PET-OMat-S (machine-learned potential) run on TaMo3CN (Cm), ε_biax = +2.25% in the (001) plane finished: E(ε) − E(0) = 12.89 meV/atom, direction-averaged in-plane stress σip (positive for tension) = 6.576 GPa
PET-OMat-S (machine-learned potential) run on MnFe2Ni9 (Cmmm), ε_biax = -0.5% in the (001) plane finished: atomic volume = 11.1 Å³/atom
LAK run on LiFePO4 (Fdd2), non-spin-polarized finished: calculated E_gap = 1.05 eV
DFT-PBE run on ordered CdS0.75Te0.25 (Amm2), ε_biax = +3% in the (010) plane finished: atomic volume = 29.4 Å³/atom
PBE+D3(BJ) run on InB3N3Sb (Pmm2), at 6 gigapascals finished: longest center-to-vertex distance in the In coordination polyhedron = 2.241 Å, (V − V0)/V0 = -22.70 %
PET-OMat-S (machine-learned potential) run on ordered Cd0.5Zn0.5Te (R3m) (remark: without LO-TO splitting) finished: maximum zone-center phonon frequency (no LO-TO splitting) = 164 cm-1
DFT-PBE run on ordered Sn0.125Si0.875C (R3m), ε_biax = +1% in the (0001) plane finished: atomic volume = 11.4 Å³/atom
GFN1-xTB (tight binding) run on Ti3SiSe8 (C2/m) finished: bulk modulus B = 72 GPa
rev-vdW-DF2 run on HgSnS2 (P-6m2) finished: atomic volume = 31.9 Å³/atom
DFT-PBE run on NaBeAs (P63/mmc) finished: bulk modulus B = 45 GPa
DFT-PBE run on gamma-Ge3N4 (Fd-3m), -1% uniaxial strain parallel to [110] (remark: doubtful) finished: hole eff. mass (directional harmonic avg.) = 0.919 m_e
DFT-PBEsol run on In3N2P (Cm), +5.4% shear strain between [001] and [010] finished: calculated E_gap = 0.00 eV